DFT results

1. C<sub>8</sub>H<sub>16</sub>N<sub>4</sub>S<sub>2</sub> in P-1, triclinic: HSE06 computed smallest direct gap 2.57 eV, computed band gap including spin-orbit coupling 2.57 eV
2. Mg2Ag2Au5 in P-1: r2SCAN unscreened Drude ħω_p 6.98 eV, minimum Drude plasma frequency over polarization directions 6.29 eV, plasmonic figure of merit −ε′/ε″ at 633 nm 2.3, solar absorptance of an opaque sample 20 %, visible transmittance T<sub>vis</sub> at a film thickness of 10 nm 42 %, spectral width of the indefinite-permittivity range 0.00 eV
3. Y<sub>2</sub>Pd<sub>2</sub>Zn<sub>3</sub> in C2/m, monoclinic: r2SCAN volume 18.7 A^3/atom
4. MgCrSi<sub>4</sub>O<sub>10</sub> in P4/ncc, tetragonal: r2SCAN+U computed E<sub>gap</sub> 3.57 eV
5. CaGe<sub>5</sub>Br<sub>12</sub> in C2/m, monoclinic: r2SCAN+rVV10 in-plane electron effective mass 0.32 m_0, electron DOS effective mass 1.0 m_0, CB effective density of states at 300 K 2.5e+19 cm^-3, E<sub>CB2</sub> − E<sub>CB1</sub> 0.64 eV, valence-band hole effective mass 2.2 m_0, effective hole mass in the layer plane 2.0 m_0
6. Ba(SCN)Cl·H2O in Pnma: r2SCAN+rVV10 a-axis hole mass m<sub>h</sub>,a 4.5 m_0, hole eff. mass (b direction) 26 m_0, m<sub>h</sub>* along c 38 m_0
7. CsTlSiF6 in P312: r2SCAN Cs 5p electron count per atom (filled states) 6.0, mean energy of the filled cesium 5p states measured from the valence band edge -5.52 eV, Tl 6s electron count per atom (filled states) 1.9, mean energy of the filled thallium 6s states measured from the valence band edge -1.57 eV, Tl 6p electron count per atom (filled states) 0.3, mean energy of the filled thallium 6p states measured from the valence band edge -3.20 eV
8. Cu<sub>3</sub>CrTe<sub>2</sub>S<sub>2</sub> in Cmm2, orthorhombic: r2SCAN V<sub>zz</sub> at the S nucleus -1.06 ×10²¹ V/m², quadrupole asymmetry parameter for sulfur 0.79, size of the S NMR quadrupolar coupling C<sub>Q</sub> 1.78 MHz, highest-frequency S NQR line 0.978 MHz
9. Cu<sub>3</sub>GaSe<sub>4</sub> in I-42m, tetragonal: r2SCAN V<sub>zz</sub> at the Ga nucleus -0.24 ×10²¹ V/m², quadrupole asymmetry parameter for gallium 0.00, size of the Ga NMR quadrupolar coupling C<sub>Q</sub> 0.984 MHz, highest-frequency Ga NQR line 0.492 MHz, V<sub>zz</sub> at the Se nucleus 11.1 ×10²¹ V/m², quadrupole asymmetry parameter for selenium 0.14
10. Nb4Au in Fmmm: r2SCAN σ<sub>abs</sub>/V for a small spherical nanoparticle in water at λ = 400–700 nm 13 μm²/μm³, σ<sub>abs</sub>/V for a small spherical nanoparticle in water at λ = 700–1350 nm 3.3 μm²/μm³
11. Ca<sub>3</sub>BN<sub>3</sub> in P6<sub>3</sub>/m, hexagonal: r2SCAN average Bader volume of Ca 13.3 Å³, average Bader volume of B 3.0 Å³, average Bader volume of N 18.6 Å³
12. Cs<sub>2</sub>LiMn(CN)<sub>6</sub> in Fm-3m, cubic: r2SCAN shifted to the HSE06 gap α<sub>direct</sub> at λ = 589 nm 0.00 per μm, ideal PCE at 0.5 μm absorber thickness (direct transitions only) 0.0 %
13. Sc<sub>5</sub>Zr<sub>4</sub>Zn in P4/mmm, tetragonal: r2SCAN average Bader volume of Sc 14.5 Å³, average Bader volume of Zr 32.3 Å³, average Bader volume of Zn 25.6 Å³
14. La4CoCl5 in C2/m: r2SCAN+rVV10 effective electron mass in the b direction 0.87 m_0, electron effective mass at 11° from the c axis 0.97 m_0, electron effective mass m* along a direction tilted 11° from the reciprocal axis a* 2.6 m_0
15. Pd<sub>6</sub>InAs in P4/mmm, tetragonal: r2SCAN average Bader charge of Pd -0.17 e, average Bader charge of In 0.84 e, average Bader charge of As 0.20 e
16. Cu<sub>3</sub>TiS<sub>4</sub> in I-42m, tetragonal: r2SCAN magnetic moment 0.11 μB per atom